Calculated properties

At the r2SCAN level, a Ga atom (neighbours O at 1.80, 1.82, 1.86 and 1.89 Å; nearest metal Zn at 2.90 Å; 3.65 Å from the defect) at interstitial H (charge +1; as a hydroxyl; nearest metals Ga at 2.6 Å, In at 2.7 Å, In at 2.7 Å, Ga at 3.0 Å and Zn at 3.4 Å) in a-InGaZnO₄ (remark: not checked against measurements; a learned potential made the glass; includes a lasting rearrangement of the glass; without the cell's charged background, about 0.2 eV higher per unit of positive charge; with the core hole its sign may differ) shows an initial-state Ga 1s binding-energy shift (relative to its element's mean in the defect-free film) of -0.15 eV and an initial-state Ga 1s binding-energy shift (relative to the same atom without the defect) of -0.33 eV.

According to r2SCAN, a Ga atom (bonded to 4 O; 3.57 Å from the defect) at an O vacancy holding one H (charge +1; as H on metal; the missing O was bonded to 2 Ga and 1 Zn; nearest metals Ga at 1.7 Å, Zn at 1.8 Å, Ga at 3.0 Å, Zn at 3.3 Å and Ga at 3.5 Å) in amorphous gallium zinc oxide with an atomic Ga:Zn ratio of 2:1 (remark: not checked against measurements; a learned potential made the glass; without the cell's charged background, about 0.2 eV higher per unit of positive charge; with the core hole its sign may differ) has an initial-state Ga 1s binding-energy shift (relative to its element's mean in the defect-free film) of -0.28 eV and an initial-state Ga 1s binding-energy shift (relative to the same atom without the defect) of -0.08 eV.

According to r2SCAN, a Ga atom (bonded to 5 O; 3.40 Å from the defect) at an O vacancy holding one H (charge +1; as H on metal; the missing O was bonded to 4 Zn; nearest metals Zn at 1.7 Å, Zn at 2.0 Å, Zn at 2.2 Å, Zn at 2.7 Å and Zn at 3.2 Å) in amorphous gallium zinc oxide with an atomic Ga:Zn ratio of 1:2 (remark: not checked against measurements; a learned potential made the glass; without the cell's charged background, about 0.2 eV higher per unit of positive charge; with the core hole its sign may differ) has an initial-state Ga 1s binding-energy shift (relative to its element's mean in the defect-free film) of 0.16 eV and an initial-state Ga 1s binding-energy shift (relative to the same atom without the defect) of -0.02 eV.

According to r2SCAN, a Ga atom (bonded to 4 O; 2.90 Å from the defect) at an O vacancy (charge +2; the missing O was bonded to 4 In; nearest metals In at 2.5 Å, In at 2.6 Å, In at 2.7 Å, In at 2.8 Å and Ga at 2.9 Å) in amorphous indium gallium oxide with an atomic In:Ga ratio of 3:1 (remark: not checked against measurements; a learned potential made the glass; without the cell's charged background, about 0.2 eV higher per unit of positive charge; with the core hole its sign may differ) has an initial-state Ga 1s binding-energy shift (relative to its element's mean in the defect-free film) of -0.02 eV and an initial-state Ga 1s binding-energy shift (relative to the same atom without the defect) of -0.19 eV.

At the r2SCAN level, a Ga atom (with a share of the trapped electrons; neighbours O at 1.90, 1.90 and 1.91 Å; nearest metal In at 2.76 Å; 1.7 Å from the defect) at an O vacancy holding one H (charge -1; as H on metal; the missing O was bonded to 1 In and 2 Ga; nearest metals Ga at 1.7 Å, Ga at 1.9 Å, In at 1.9 Å, In at 3.2 Å and In at 3.3 Å) in amorphous In-Ga oxide (In:Ga = 2:1) (remark: not checked against measurements; a learned potential made the glass; it may ionize in a larger cell; metals trap two of the electrons, and in HSE06 such forms are almost never as stable as charge +1; without the cell's charged background, about 0.2 eV higher per unit of positive charge; with the core hole its sign may differ) shows an initial-state Ga 1s binding-energy shift (relative to its element's mean in the defect-free film) of 0.04 eV and an initial-state Ga 1s binding-energy shift (relative to the same atom without the defect) of 0.37 eV.

At the r2SCAN level, a Ga atom (bonded to 4 O; 3.30 Å from the defect) at interstitial H (charge -1; as H on metal; nearest metals Ga at 1.6 Å, Ga at 2.3 Å, Ga at 2.8 Å, Ga at 2.9 Å and Zn at 3.0 Å) in amorphous gallium zinc oxide with an atomic Ga:Zn ratio of 5:1 (remark: not checked against measurements; a learned potential made the glass; usually not the lowest form at this charge; without the cell's charged background, about 0.2 eV higher per unit of positive charge; with the core hole its sign may differ) shows an initial-state Ga 1s binding-energy shift (relative to its element's mean in the defect-free film) of 0.01 eV and an initial-state Ga 1s binding-energy shift (relative to the same atom without the defect) of -0.21 eV.

According to r2SCAN, a Ga atom (bonded to 4 O; 3.50 Å from the defect) at an O vacancy (charge 0; the missing O was bonded to 2 In, 1 Ga and 1 Zn; nearest metals In at 1.9 Å, Ga at 2.2 Å, Zn at 2.4 Å, In at 2.8 Å and Ga at 3.5 Å) in amorphous InGaZnO_x (In/Ga/Zn molar ratio 2/3/1) (remark: not checked against measurements; a learned potential made the glass; with the core hole its sign may differ) has an initial-state Ga 1s binding-energy shift (relative to its element's mean in the defect-free film) of 0.13 eV and an initial-state Ga 1s binding-energy shift (relative to the same atom without the defect) of 0.11 eV.

According to r2SCAN, a Ga atom (bonded to 4 O; 3.74 Å from the defect) at an O vacancy (charge +2; the missing O was bonded to 2 Ga and 1 Zn; nearest metals Ga at 1.9 Å, Zn at 2.1 Å, Ga at 2.6 Å, Ga at 3.2 Å and Zn at 3.3 Å) in amorphous InGaZnO_x (In/Ga/Zn molar ratio 1/3/2) (remark: not checked against measurements; a learned potential made the glass; without the cell's charged background, about 0.2 eV higher per unit of positive charge; with the core hole its sign may differ) has an initial-state Ga 1s binding-energy shift (relative to its element's mean in the defect-free film) of 0.46 eV and an initial-state Ga 1s binding-energy shift (relative to the same atom without the defect) of 0.37 eV.

At the r2SCAN level, a Ga atom (bonded to 4 O; 3.98 Å from the defect) at an O vacancy with one H 3.7 Å away (charge -1; as H on metal; the missing O was bonded to 1 In, 1 Ga and 2 Zn; the metals nearest to the vacant site are Zn at 1.6 Å, In at 2.0 Å, In at 2.2 Å, Zn at 2.3 Å and Ga at 3.0 Å) in amorphous InGaZnO_x (In/Ga/Zn molar ratio 4/2/3) (remark: not checked against measurements; a learned potential made the glass; it may ionize in a larger cell; metals trap two of the electrons, and in HSE06 such forms are almost never as stable as charge +1; without the cell's charged background, about 0.2 eV higher per unit of positive charge; with the core hole its sign may differ) shows an initial-state Ga 1s binding-energy shift (relative to its element's mean in the defect-free film) of -0.28 eV and an initial-state Ga 1s binding-energy shift (relative to the same atom without the defect) of -0.18 eV.

At the r2SCAN level, a Ga atom (with a share of the trapped electrons; neighbours O at 1.84, 1.98 and 1.98 Å; nearest metal Ga at 2.48 Å; 1.42 Å from the defect) at an O vacancy with one H 2.1 Å away (charge -1; as H on metal; the missing O was bonded to 2 Ga and 1 Zn; the metals nearest to the vacant site are Ga at 1.4 Å, Ga at 1.4 Å, Zn at 2.1 Å, In at 3.1 Å and Zn at 3.1 Å) in amorphous InGaZnO_x (In/Ga/Zn molar ratio 1/1/2) (remark: not checked against measurements; a learned potential made the glass; metals trap two of the electrons, and in HSE06 such forms are almost never as stable as charge +1; without the cell's charged background, about 0.2 eV higher per unit of positive charge; with the core hole its sign may differ) shows an initial-state Ga 1s binding-energy shift (relative to its element's mean in the defect-free film) of 0.27 eV and an initial-state Ga 1s binding-energy shift (relative to the same atom without the defect) of 0.48 eV.

According to r2SCAN, a Ga atom (neighbours O at 1.87, 1.93, 1.93, 1.95 and 1.97 Å; nearest metal Ga at 2.86 Å) in a-Ga₂O₃ (defect-free, quenched sample 8) (remark: not checked against measurements; a learned potential made the glass) has an initial-state Ga 1s binding-energy shift (relative to its element's mean in the defect-free film) of -0.11 eV.

At the r2SCAN level, a Ga atom (bonded to 5 O; 2.65 Å from the defect) at interstitial H (charge +1; as a hydroxyl; nearest metals Zn at 2.2 Å, Zn at 2.6 Å, Ga at 2.7 Å, Ga at 2.8 Å and In at 2.9 Å) in amorphous InGaZnO_x (In/Ga/Zn molar ratio 1/2/1) (remark: not checked against measurements; a learned potential made the glass; without the cell's charged background, about 0.2 eV higher per unit of positive charge; with the core hole its sign may differ) shows an initial-state Ga 1s binding-energy shift (relative to its element's mean in the defect-free film) of -0.10 eV and an initial-state Ga 1s binding-energy shift (relative to the same atom without the defect) of 0.22 eV.

At the r2SCAN level, a Ga atom (bonded to 4 O; 3.48 Å from the defect) at an O vacancy (charge 0; the missing O was bonded to 1 In and 2 Ga; nearest metals Ga at 1.8 Å, In at 1.8 Å, Ga at 2.6 Å, Ga at 3.3 Å and Ga at 3.3 Å) in amorphous InGaZnO_x (In/Ga/Zn molar ratio 1/4/1) (remark: not checked against measurements; a learned potential made the glass; with the core hole its sign may differ) shows an initial-state Ga 1s binding-energy shift (relative to its element's mean in the defect-free film) of -0.50 eV and an initial-state Ga 1s binding-energy shift (relative to the same atom without the defect) of 0.02 eV.

According to r2SCAN, a Ga atom (bonded to 4 O; 2.77 Å from the defect) at interstitial H (charge -1; as a hydroxyl; nearest metals Zn at 2.6 Å, In at 2.7 Å, Ga at 2.8 Å, In at 2.9 Å and In at 2.9 Å) in amorphous InGaZnO_x (In/Ga/Zn molar ratio 5/1/6) (remark: not checked against measurements; a learned potential made the glass; it may ionize in a larger cell; metals trap two of the electrons, and in HSE06 such forms are almost never as stable as charge +1; without the cell's charged background, about 0.2 eV higher per unit of positive charge; with the core hole its sign may differ) has an initial-state Ga 1s binding-energy shift (relative to its element's mean in the defect-free film) of -0.12 eV and an initial-state Ga 1s binding-energy shift (relative to the same atom without the defect) of 0.03 eV.

At the r2SCAN level, a Ga atom (bonded to 4 O; 3.55 Å from the defect) at an O vacancy holding one H (charge -1; as H on metal; the missing O was bonded to 1 In and 2 Ga; nearest metals Ga at 1.3 Å, Ga at 1.8 Å, In at 2.4 Å, Ga at 3.1 Å and Ga at 3.6 Å) in amorphous indium gallium oxide with an atomic In:Ga ratio of 1:5 (remark: not checked against measurements; a learned potential made the glass; the structure isn't a minimum in HSE06; it may ionize in a larger cell; metals trap two of the electrons, and in HSE06 such forms are almost never as stable as charge +1; without the cell's charged background, about 0.2 eV higher per unit of positive charge; with the core hole its sign may differ) shows an initial-state Ga 1s binding-energy shift (relative to its element's mean in the defect-free film) of -0.19 eV and an initial-state Ga 1s binding-energy shift (relative to the same atom without the defect) of -0.14 eV.

At the r2SCAN level, a Ga atom (bonded to 5 O; 3.46 Å from the defect) at an O vacancy holding one H (charge +1; as H on metal; the missing O was bonded to 4 Zn; nearest metals Zn at 1.8 Å, Zn at 2.1 Å, Zn at 2.7 Å, Zn at 2.8 Å and Ga at 3.5 Å) in amorphous InGaZnO_x (In/Ga/Zn molar ratio 1/3/6) (remark: not checked against measurements; a learned potential made the glass; without the cell's charged background, about 0.2 eV higher per unit of positive charge; with the core hole its sign may differ) shows an initial-state Ga 1s binding-energy shift (relative to its element's mean in the defect-free film) of -0.07 eV and an initial-state Ga 1s binding-energy shift (relative to the same atom without the defect) of 0.13 eV.

At the r2SCAN level, a Ga atom (bonded to 4 O; 3.54 Å from the defect) at an O vacancy (charge 0; the missing O was bonded to 1 Ga and 2 Zn; nearest metals Ga at 1.4 Å, Zn at 1.5 Å, Zn at 2.1 Å, Zn at 3.1 Å and In at 3.5 Å) in amorphous InGaZnO_x (In/Ga/Zn molar ratio 2/1/3) (remark: not checked against measurements; a learned potential made the glass; with the core hole its sign may differ) shows an initial-state Ga 1s binding-energy shift (relative to its element's mean in the defect-free film) of 0.03 eV and an initial-state Ga 1s binding-energy shift (relative to the same atom without the defect) of 0.20 eV.

According to r2SCAN, a Ga atom (bonded to 4 O; 2.72 Å from the defect) at an O vacancy (charge +2; the missing O was bonded to 1 Ga and 2 Zn; nearest metals Zn at 2.2 Å, Zn at 2.3 Å, Ga at 2.7 Å, Ga at 3.1 Å and Zn at 3.3 Å) in amorphous gallium zinc oxide with an atomic Ga:Zn ratio of 1:5 (remark: not checked against measurements; a learned potential made the glass; includes a lasting rearrangement of the glass; without the cell's charged background, about 0.2 eV higher per unit of positive charge; with the core hole its sign may differ) has an initial-state Ga 1s binding-energy shift (relative to its element's mean in the defect-free film) of -0.02 eV and an initial-state Ga 1s binding-energy shift (relative to the same atom without the defect) of 0.10 eV.

At the r2SCAN level, a Ga atom (bonded to 4 O; 3.44 Å from the defect) at an O vacancy with one H 2.2 Å away (charge -1; as H on metal; the missing O was bonded to 1 Ga and 3 Zn; the metals nearest to the vacant site are Zn at 1.5 Å, Zn at 1.9 Å, Zn at 2.1 Å, Ga at 2.3 Å and Ga at 3.4 Å) in amorphous Ga-Zn oxide (Ga:Zn = 1:1) (remark: not checked against measurements; a learned potential made the glass; the structure isn't a minimum in HSE06; metals trap two of the electrons; without the cell's charged background, about 0.2 eV higher per unit of positive charge; with the core hole its sign may differ) shows an initial-state Ga 1s binding-energy shift (relative to its element's mean in the defect-free film) of 0.32 eV and an initial-state Ga 1s binding-energy shift (relative to the same atom without the defect) of 0.12 eV.

At the r2SCAN level, a Ga atom (bonded to 4 O; 3.55 Å from the defect) at interstitial H (charge -1; as a hydroxyl; nearest metals In at 2.7 Å, In at 2.7 Å, In at 2.7 Å, In at 2.8 Å and Ga at 3.1 Å) in amorphous InGaZnO_x (In/Ga/Zn molar ratio 3/1/1) (remark: not checked against measurements; a learned potential made the glass; metals trap two of the electrons, and in HSE06 such forms are almost never as stable as charge +1; includes a lasting rearrangement of the glass; without the cell's charged background, about 0.2 eV higher per unit of positive charge; with the core hole its sign may differ) shows an initial-state Ga 1s binding-energy shift (relative to its element's mean in the defect-free film) of -0.07 eV and an initial-state Ga 1s binding-energy shift (relative to the same atom without the defect) of -0.09 eV.

At the r2SCAN level, a Ga atom (bonded to 5 O; 3.60 Å from the defect) at an O vacancy (charge +2; the missing O was bonded to 2 In and 1 Ga; nearest metals In at 1.6 Å, Ga at 2.6 Å, In at 2.6 Å, Ga at 3.1 Å and Ga at 3.6 Å) in amorphous In-Ga oxide (In:Ga = 1:2) (remark: not checked against measurements; a learned potential made the glass; includes a lasting rearrangement of the glass; without the cell's charged background, about 0.2 eV higher per unit of positive charge; with the core hole its sign may differ) shows an initial-state Ga 1s binding-energy shift (relative to its element's mean in the defect-free film) of 0.42 eV and an initial-state Ga 1s binding-energy shift (relative to the same atom without the defect) of 0.31 eV.

According to r2SCAN, a Ga atom (bonded to 4 O; 2.76 Å from the defect) at an O vacancy holding two H (charge +2; as one H on metal and a hydroxyl; the missing O was bonded to 2 In and 1 Ga; nearest metals In at 2.0 Å, In at 2.1 Å, Ga at 2.8 Å, Ga at 3.0 Å and Ga at 3.4 Å) in amorphous In-Ga-Zn oxide (In:Ga:Zn = 3:2:1) (remark: not checked against measurements; a learned potential made the glass; without the cell's charged background, about 0.2 eV higher per unit of positive charge; with the core hole its sign may differ) has an initial-state Ga 1s binding-energy shift (relative to its element's mean in the defect-free film) of 0.03 eV and an initial-state Ga 1s binding-energy shift (relative to the same atom without the defect) of 0.07 eV.

At the r2SCAN level, a Ga atom (bonded to 4 O; 2.86 Å from the defect) at interstitial H (charge -1; as a hydroxyl; nearest metals In at 2.5 Å, In at 2.7 Å, In at 2.8 Å, Ga at 2.8 Å and Ga at 2.9 Å) in amorphous InGaZnO_x (In/Ga/Zn molar ratio 10/1/1) (remark: not checked against measurements; a learned potential made the glass; it may ionize in a larger cell; metals trap two of the electrons, and in HSE06 such forms are almost never as stable as charge +1; without the cell's charged background, about 0.2 eV higher per unit of positive charge; with the core hole its sign may differ) shows an initial-state Ga 1s binding-energy shift (relative to its element's mean in the defect-free film) of -0.23 eV and an initial-state Ga 1s binding-energy shift (relative to the same atom without the defect) of 0.08 eV.